Simulation summary

[r²SCAN] orthorhombic barium lanthanum copper silicide (BaLaCuSi₃) in Fmmm, orthorhombic: shortest Cu–Si distance = 2.34 Å, distance between nearest silicon atoms = 2.35 Å, shortest La–Si distance = 3.25 Å, shortest Ba–Cu distance = 3.34 Å
[r²SCAN] In4Ga5Sn2 in P2/m: distance between nearest gallium atoms = 2.61 Å, shortest Ga–Sn distance = 2.79 Å, shortest In–Ga distance = 2.84 Å
[r2SCAN+rVV10] orthorhombic C₇H₁₄Br₂O₃ in Pmn2₁, orthorhombic: shortest C–H distance = 1.08 Å, shortest C–O distance = 1.42 Å, shortest C–Br distance = 1.94 Å
[r²SCAN] InGaF4 in Cmcm: shortest Ga–F distance = 1.85 Å, shortest In–F distance = 2.69 Å
[r2SCAN+U] monoclinic lithium nickel platinum oxide (Li₂Ni₂PtO₆) in C2/m, monoclinic: shortest Ni–O distance = 1.88 Å, shortest Pt–O distance = 2.00 Å, shortest Li–O distance = 2.02 Å
[r²SCAN] orthorhombic V-Co-Ni compound V₂Co₃Ni in Cmmm, orthorhombic: shortest V–Co distance = 2.41 Å, shortest Co–Ni distance = 2.47 Å
[r²SCAN] rhombohedral yttrium rhodium fluoride (YRhF₆) in R3̄, rhombohedral: shortest Rh–F distance = 1.98 Å, shortest Y–F distance = 2.18 Å
[r²SCAN] triclinic SrSc₂(SeO₃)₄ in P1̄, triclinic: shortest Se–O distance = 1.68 Å, shortest Sc–O distance = 2.05 Å, shortest Sr–O distance = 2.54 Å
[r2SCAN+rVV10] tetragonal Cs₂RuBr₂Cl₄ in I4/mmm, tetragonal: shortest Ru–Cl distance = 2.34 Å, shortest Ru–Br distance = 2.51 Å, shortest Cs–Cl distance = 3.63 Å
[r2SCAN+U] triclinic thorium plutonium oxide (Th₉PuO₂₀) in P1̄, triclinic: shortest Pu–O distance = 2.37 Å, shortest Th–O distance = 2.41 Å
[r²SCAN] tetragonal ordered RuSn₀.₅Si₀.₅ in P4/mmm, tetragonal: shortest Ru–Si distance = 2.54 Å, shortest Ru–Sn distance = 2.79 Å
[r²SCAN] tetragonal Ti-Ir-In compound Ti₁₂IrIn₃ in P4/mmm, tetragonal: shortest Ti–Ir distance = 2.71 Å, distance between nearest titanium atoms = 2.71 Å, shortest Ti–In distance = 2.93 Å
[r²SCAN] Th2Zn2In in Cmmm: distance between nearest zinc atoms = 2.66 Å, shortest Zn–In distance = 2.91 Å, shortest Th–Zn distance = 3.09 Å
[r2SCAN+rVV10] tetragonal gold thallium phosphide (Au₂TlP) in I4̄2d, tetragonal: shortest Au–P distance = 2.34 Å, shortest Au–Tl distance = 2.99 Å
[r²SCAN] orthorhombic Ca-Ag-In compound Ca₂Ag₃In₅ in Cmc2₁, orthorhombic: shortest Ag–In distance = 2.79 Å, shortest Ca–Ag distance = 3.11 Å
[r2SCAN+rVV10] monoclinic Au(O₂)Cl in C2/c, monoclinic: distance between nearest oxygen atoms = 1.21 Å, shortest Au–Cl distance = 2.36 Å